Calculated properties

AsH3 adsorbed on the amorphous InGaZnO4 surface carrying 6.9 OH per square nanometre, coverage 0.86 per nm², intact by r²SCAN+rVV10 (remark: one small patch, and a learned potential made the glass; the surface is metastable, as it has a lower form) => adsorption-induced deformation energy of the surface 0.06 eV, ΔE_def of the adsorbate 0.01 eV, adsorbate-surface interaction energy E_int at the adsorbed geometry -0.52 eV, adsorption energy contribution from nonlocal vdW correlation -0.21 eV, zero-point vibrational energy difference upon adsorption 0.04 eV, highest adsorbate harmonic frequency 2253 cm^-1
TaCl5 adsorbate on the clean (111) surface of copper, coverage 1.14 per nm², intact by r²SCAN+rVV10 => adsorption-induced deformation energy of the surface 0.18 eV, ΔE_def of the adsorbate 1.68 eV, adsorbate-surface interaction energy E_int at the adsorbed geometry -3.45 eV, adsorption energy contribution from nonlocal vdW correlation -0.79 eV, zero-point vibrational energy difference upon adsorption 0.00 eV, highest adsorbate harmonic frequency 349 cm^-1
RuCp2 adsorbed on fluorinated β-Ga2O3(010), with 2.9 terminal F and 8.7 bridging F per nm², coverage 0.73 per nm², intact by r²SCAN+rVV10 (remark: the surface is metastable, as it has a lower form; a bond of the surface opens) => adsorption-induced deformation energy of the surface 2.84 eV, ΔE_def of the adsorbate 0.67 eV, adsorbate-surface interaction energy E_int at the adsorbed geometry -5.10 eV, adsorption energy contribution from nonlocal vdW correlation -0.71 eV
BCl3(ads) on bare monoclinic-phase HfO2(001), coverage 0.95 per nm², intact by r²SCAN+rVV10 (remark: the surface is metastable, as it has a lower form; at best metastable, as a reacted form is lower in r2SCAN+rVV10; a bond of the surface opens) => adsorption-induced deformation energy of the surface 1.62 eV, ΔE_def of the adsorbate 2.83 eV, adsorbate-surface interaction energy E_int at the adsorbed geometry -7.48 eV, adsorption energy contribution from nonlocal vdW correlation -0.48 eV, zero-point vibrational energy difference upon adsorption 0.03 eV, highest adsorbate harmonic frequency 1135 cm^-1
atomic O adsorbed on W(110), with half a layer of O in threefold hollows (2×1), coverage 0.88 per nm² by r²SCAN+rVV10 (remark: a bond of the surface opens) => adsorption-induced deformation energy of the surface 0.64 eV, adsorbate-surface interaction energy E_int at the adsorbed geometry -7.51 eV, adsorption energy contribution from nonlocal vdW correlation -0.13 eV, zero-point vibrational energy difference upon adsorption 0.08 eV, highest adsorbate harmonic frequency 556 cm^-1
Cl2 adsorbed on AlN(0001), with NH2 on three in four of the top Al atoms and NH3 on the rest, coverage 1.00 per nm², intact by r²SCAN+rVV10 (remark: the slab has an unscreened polarization field) => adsorption-induced deformation energy of the surface 0.28 eV, ΔE_def of the adsorbate 0.24 eV, adsorbate-surface interaction energy E_int at the adsorbed geometry -1.12 eV, adsorption energy contribution from nonlocal vdW correlation -0.16 eV, zero-point vibrational energy difference upon adsorption 0.02 eV, highest adsorbate harmonic frequency 353 cm^-1
SiCl4-adsorbed fluorinated α-Al2O3(0001) slab with 5.1 terminal and 5.1 bridging F per nm², coverage 0.73 per nm², intact by r²SCAN+rVV10 => adsorption-induced deformation energy of the surface 0.09 eV, ΔE_def of the adsorbate 0.01 eV, adsorbate-surface interaction energy E_int at the adsorbed geometry -0.50 eV, adsorption energy contribution from nonlocal vdW correlation -0.31 eV, zero-point vibrational energy difference upon adsorption 0.02 eV, highest adsorbate harmonic frequency 623 cm^-1
XeF2 adsorbed on silicon (100)-(2×1) terminated with one H per dimer atom, coverage 0.85 per nm², intact by r²SCAN+rVV10 (remark: at best metastable, as a reacted form is lower in r2SCAN+rVV10) => adsorption-induced deformation energy of the surface 0.00 eV, ΔE_def of the adsorbate 0.00 eV, adsorbate-surface interaction energy E_int at the adsorbed geometry -0.24 eV, adsorption energy contribution from nonlocal vdW correlation -0.17 eV, zero-point vibrational energy difference upon adsorption 0.01 eV, highest adsorbate harmonic frequency 535 cm^-1
CpH adsorbed on bare NiSi(010), in the setting Pnma, whose b is the shortest axis, coverage 0.89 per nm², intact by r²SCAN+rVV10 (remark: the thin slab distorts; the surface is metastable, as it has a lower form) => adsorption-induced deformation energy of the surface 0.25 eV, ΔE_def of the adsorbate 2.41 eV, adsorbate-surface interaction energy E_int at the adsorbed geometry -5.31 eV, adsorption energy contribution from nonlocal vdW correlation -0.48 eV
Me2NH on bare Ir(111), coverage 0.98 per nm², intact by r²SCAN+rVV10 => adsorption-induced deformation energy of the surface 0.10 eV, ΔE_def of the adsorbate 0.05 eV, adsorbate-surface interaction energy E_int at the adsorbed geometry -1.88 eV, adsorption energy contribution from nonlocal vdW correlation -0.43 eV
Co(CO)3(NO) adsorbed on bare anatase TiO2(101), coverage 0.86 per nm², intact by r²SCAN+rVV10 => adsorption-induced deformation energy of the surface 0.05 eV, ΔE_def of the adsorbate 0.05 eV, adsorbate-surface interaction energy E_int at the adsorbed geometry -0.86 eV, adsorption energy contribution from nonlocal vdW correlation -0.38 eV
InMe3 adsorbed on α-cristobalite SiO2(101) with 4.9 single silanols per nm², coverage 0.61 per nm², intact by r²SCAN+rVV10 => adsorption-induced deformation energy of the surface 0.15 eV, ΔE_def of the adsorbate 0.06 eV, adsorbate-surface interaction energy E_int at the adsorbed geometry -1.08 eV, adsorption energy contribution from nonlocal vdW correlation -0.30 eV
HCl adsorbed on Co(0001), with a full layer of H in fcc hollows, coverage 1.19 per nm², intact by r²SCAN+rVV10 => adsorption-induced deformation energy of the surface 0.00 eV, ΔE_def of the adsorbate 0.00 eV, adsorbate-surface interaction energy E_int at the adsorbed geometry -0.17 eV, adsorption energy contribution from nonlocal vdW correlation -0.10 eV, zero-point vibrational energy difference upon adsorption 0.00 eV, highest adsorbate harmonic frequency 2857 cm^-1
Ta(NMe2)5 adsorbed on amorphous Si3N4 with 4.3 NH2 and 4.3 NH per nm², coverage 0.86 per nm², intact by r²SCAN+rVV10 (remark: one small patch, and a learned potential made the glass; the surface is metastable, as it has a lower form) => adsorption-induced deformation energy of the surface 0.03 eV, ΔE_def of the adsorbate 0.10 eV, adsorbate-surface interaction energy E_int at the adsorbed geometry -1.15 eV, adsorption energy contribution from nonlocal vdW correlation -0.82 eV
ZnEt2 adsorbed on bare TiN(111), ending in Ti, coverage 0.68 per nm², intact by r²SCAN+rVV10 (remark: the slab's magnetism is unchecked; the slab's magnetism is probably much exaggerated; at best metastable, as a reacted form is lower in r2SCAN+rVV10) => adsorption-induced deformation energy of the surface 0.19 eV, ΔE_def of the adsorbate 4.02 eV, adsorbate-surface interaction energy E_int at the adsorbed geometry -6.80 eV, adsorption energy contribution from nonlocal vdW correlation -0.65 eV
H2S adsorbed on bare β-Mo2N(001), coverage 0.69 per nm², intact by r²SCAN+rVV10 (remark: the surface is metastable, as it has a lower form; at best metastable, as a reacted form is lower in r2SCAN+rVV10; a bond of the surface opens) => adsorption-induced deformation energy of the surface 0.14 eV, ΔE_def of the adsorbate 0.01 eV, adsorbate-surface interaction energy E_int at the adsorbed geometry -1.19 eV, adsorption energy contribution from nonlocal vdW correlation -0.19 eV, zero-point vibrational energy difference upon adsorption 0.08 eV, highest adsorbate harmonic frequency 2614 cm^-1
CO adsorbed on Mo(110), with half a layer of O in threefold hollows (2×1), coverage 0.89 per nm², intact by r²SCAN+rVV10 => adsorption-induced deformation energy of the surface 0.27 eV, ΔE_def of the adsorbate 0.06 eV, adsorbate-surface interaction energy E_int at the adsorbed geometry -1.70 eV, adsorption energy contribution from nonlocal vdW correlation -0.19 eV, zero-point vibrational energy difference upon adsorption 0.06 eV, highest adsorbate harmonic frequency 1927 cm^-1
ZnEt2 adsorbed on bare Cu2O(111), coverage 0.81 per nm², intact by r²SCAN+rVV10 (remark: at best metastable, as a reacted form is lower in r2SCAN+rVV10) => adsorption-induced deformation energy of the surface 0.67 eV, ΔE_def of the adsorbate 1.26 eV, adsorbate-surface interaction energy E_int at the adsorbed geometry -3.91 eV, adsorption energy contribution from nonlocal vdW correlation -0.54 eV
SOCl2 on clean CoSi2(111) with a Si-Co-Si trilayer termination, coverage 0.91 per nm², intact by r²SCAN+rVV10 (remark: at best metastable, as a reacted form is lower in r2SCAN+rVV10) => adsorption-induced deformation energy of the surface 0.50 eV, ΔE_def of the adsorbate 0.09 eV, adsorbate-surface interaction energy E_int at the adsorbed geometry -1.42 eV, adsorption energy contribution from nonlocal vdW correlation -0.38 eV, zero-point vibrational energy difference upon adsorption 0.03 eV, highest adsorbate harmonic frequency 1219 cm^-1
clean p(2×2) Ge(100) with tilted (buckled) surface dimers and adsorbed TaCl5, coverage 0.78 per nm², intact by r²SCAN+rVV10 => adsorption-induced deformation energy of the surface 0.37 eV, ΔE_def of the adsorbate 1.35 eV, adsorbate-surface interaction energy E_int at the adsorbed geometry -3.49 eV, adsorption energy contribution from nonlocal vdW correlation -0.46 eV, zero-point vibrational energy difference upon adsorption 0.01 eV, highest adsorbate harmonic frequency 393 cm^-1
octafluorocyclobutane adsorbed on bare MgO(100), coverage 0.71 per nm², intact by r²SCAN+rVV10 => adsorption-induced deformation energy of the surface 0.00 eV, ΔE_def of the adsorbate 0.02 eV, adsorbate-surface interaction energy E_int at the adsorbed geometry -0.59 eV, adsorption energy contribution from nonlocal vdW correlation -0.31 eV
ZrCp(NMe2)3 adsorbed on Ru(0001), with a quarter layer of O in hcp hollows (2×2), coverage 0.99 per nm², intact by r²SCAN+rVV10 => adsorption-induced deformation energy of the surface 0.48 eV, ΔE_def of the adsorbate 1.77 eV, adsorbate-surface interaction energy E_int at the adsorbed geometry -4.61 eV, adsorption energy contribution from nonlocal vdW correlation -1.39 eV
B2H6 adsorbed on Si0.5Ge0.5(100)-(2×1), with one Cl on each dimer atom, coverage 0.82 per nm², intact by r²SCAN+rVV10 (remark: one random arrangement of the alloy) => adsorption-induced deformation energy of the surface 0.00 eV, ΔE_def of the adsorbate 0.00 eV, adsorbate-surface interaction energy E_int at the adsorbed geometry -0.19 eV, adsorption energy contribution from nonlocal vdW correlation -0.12 eV
In(NMe2)3 adsorbed on bare bixbyite In2O3(111), coverage 0.56 per nm², intact by r²SCAN+rVV10 => adsorption-induced deformation energy of the surface 0.68 eV, ΔE_def of the adsorbate 0.62 eV, adsorbate-surface interaction energy E_int at the adsorbed geometry -5.34 eV, adsorption energy contribution from nonlocal vdW correlation -0.99 eV